Computed values

Σ9 (114) twin boundary in B20 CoSi / DFT-PBEsol (remark: not checked against measurements) / work of separation 3.75 J/m²
CsCl-type RuAl(110) with 12.7 N/nm² at its interface with another CsCl-type RuAl(110), stack given from the bottom upwards, close-packed rows aligned / DFT-r2SCAN (remark: this method missed its lab check; an idealized interface; it has moments that may be an artifact; a lower structure may exist) / work of separation (at the weakest cut) 3.06 J/m²
the fcc Cu(111) / 15.1 O atoms per nm² / fcc Cu(111) junction, listed from the bottom up, close-packed rows parallel, the two leads aligned / DFT-PBEsol (remark: the same calculation in r2SCAN missed its lab check; an idealized interface; the parted faces rebuild) / work of separation (at the weakest cut) 0.86 J/m²